DFT results

With DFT-r2SCAN, we obtain for Li$_4$AlTcO$_6$ (lithium aluminum technetium oxide) (space group C2, No. 5) an average volume per atom of 8.6 Å3/atom.
Calculations on ZrBi intermetallic (space group Cmcm, No. 63) with DFT-r2SCAN yield an unscreened plasma energy of the conduction electrons of 2.12 eV, a smallest principal value of unscreened ħω_p of 1.86 eV, a lowest-energy plasmon of 16.61 eV, a fraction of incident sunlight absorbed by an opaque specimen of 49 %, a T$_{lum}$ (film thickness 10 nm) of 23 % and a spectral extent of optical hyperbolicity of 0.00 eV.
Calculations on Y$_2$Ag$_3$Sn intermetallic (space group Fmmm, No. 69) with DFT-r2SCAN yield a maximum ρλ over the transport axes of 23.0 ×10⁻¹⁶ Ω m².
Calculations on Cu$_4$Sb (copper antimonide) (space group I4/m, No. 87) with DFT-r2SCAN yield a V$_{zz}$(Cu) of 1.80 ×10²¹ V/m², a Cu quadrupolar asymmetry parameter η$_Q$ of 0.60, an abs(C$_Q$) for Cu of 9.59 MHz, a highest ν$_{NQR}$(Cu) of 5.07 MHz, a V$_{zz}$(Sb) of -3.50 ×10²¹ V/m² and a Sb quadrupolar asymmetry parameter η$_Q$ of 0.00.
With DFT-r2SCAN, we obtain for CaAl$_4$S$_7$ (calcium aluminum sulfide) (space group Pmn2$_1$, No. 31) an E above hull of 67 meV/atom, an energy of cohesion of 4.50 eV per atom and a density ρ of 2.21 g/cm^3.
With DFT-r2SCAN, we obtain for ZnGa$_2$TeO$_6$ (space group C2/c, No. 15) an E above hull of 72 meV/atom, an energy of cohesion of 4.30 eV per atom, a density ρ of 5.90 g/cm^3 and a ΔH$_f$ (incl. SOC) of -1.649 eV per atom.
With DFT-r2SCAN, we obtain for WCoP$_2$ (tungsten cobalt phosphide) (space group P6$_3$/mmc, No. 194) a Fermi-level DOS projected onto W 5d orbitals (per eV per W atom) of 0.47, a Fermi-level DOS projected onto Co 3d orbitals (per eV per Co atom) of 0.85 and a Fermi-level DOS projected onto P 3p orbitals (per eV per P atom) of 0.23.
Calculations on Y$_2$CuZn$_{16}$ intermetallic (space group R3m, No. 160) with DFT-r2SCAN yield a density of states at the Fermi level of 0.26 per eV per atom.
Calculations on ScNiPt$_2$ intermetallic (space group P4/mmm, No. 123) with DFT-r2SCAN yield a C$_{abs}$/V of a small sphere in water (400–700 nm) of 8.7 μm²/μm³ and a C$_{abs}$/V of a small sphere in water (700–1350 nm) of 3.2 μm²/μm³.
Calculations on Sr$_3$LaAl$_3$TaO$_{12}$ (space group Cmmm, No. 65) with DFT-HSE06 yield a computed band gap E$_g$ of 0.00 eV.
With DFT-r2SCAN, we obtain for SrRhAl6 (space group P4/mmm) a lightness in the CIE L*a*b* color space of 76, a CIE 1976 a* coordinate of 2, a color parameter b* of -2 and a C* of 3.
Calculations on Zr$_4$Mn$_2$In$_5$ intermetallic (space group P2/m, No. 10) with DFT-r2SCAN yield an average volume per atom of 21.2 Å3/atom.